Simulation summary

[HSE06 on r²SCAN geometries] low-density amorphous InGaZnO4 (4.75 g/cm³), O atom (bonded to 1 In, 1 Ga and 1 Zn; 3.79 Å from the defect) at an O vacancy (charge 0; the missing O was bonded to 2 In, 1 Ga and 1 Zn; nearest metals Ga at 2.0 Å, Zn at 2.5 Å, In at 2.6 Å, In at 2.9 Å and Zn at 3.3 Å) (remark: such values missed their lab check; a learned potential made the glass): electric quadrupole coupling constant C_Q of the O-17 nucleus = 5.60 MHz